{"formula": "one Na atom on free-standing monolayer 1H-TaS2 with two S vacancies, one in each face and as close as they can be", "xc": "RPBE on rev-vdW-DF2 geometries", "remark": "the same calculation in r2SCAN+rVV10 missed its lab check", "energy relative to an adatom on the pristine sheet (at its deepest site) [eV]": 0.28}
{"formula": "the gas-phase reaction ZrCpBr3 → ZrCpBr2 + Br", "xc": "PBE0-D3(BJ)", "remark": "not checked against measurements", "reaction entropy at 298 K and 1 bar [J/(mol K)]": 137}
{"formula": "amorphous phase of In-Ga-Zn-O with 1:2:1 cation stoichiometry", "case": "O atom (neighbours Ga at 1.88 Å (which has 4 O), Zn at 2.00 Å (4 O), Zn at 2.06 Å (4 O), In at 2.37 Å (7 O)), defect-free, melt-quenched sample 5, broadened by 1 eV, energy scale aligned to the experimental peak of ZnO", "xc": "r2SCAN with a full core hole", "remark": "not checked against measurements; a learned potential made the glass", "peak cross-section of the O K-edge absorption (1st of 3 peaks) [Mb]": 1.12, "peak cross-section of the O K-edge absorption (2nd of 3 peaks) [Mb]": 1.17, "peak cross-section of the O K-edge absorption (3rd of 3 peaks) [Mb]": 0.40}
{"formula": "SiH3CH3* → CH3* + SiH3* on I-precovered, Si-terminated TaSi2(10-12) (6.5 I/nm²)", "case": "1.53 nm² surface supercell", "xc": "optB88-vdW//rev-vdW-DF2", "remark": "the same calculation in rev-vdW-DF2 missed its lab check on clean surfaces' barriers; the barrier may be far too high, as the path may not begin at the reactant's lowest pose; the surface itself rearranges; the search may have missed a lower arrangement of the layer; only an estimate, as no saddle converged", "energy of the transition state relative to the gas-phase reactant [eV]": 1.89}